Within HSE06, SnCu2Br6 (space group No. 148) is found to have a calculated Eg (direct) of 1.45 eV.